Sn₃Si₃P₈ in Pm, No. 6 by HSE06 => calculated band gap 0.0 eV
Bi₂WO₆ in Aea2, No. 41, (100)-plane biaxial strain: +2% by HSE06 => calculated band gap 3.7 eV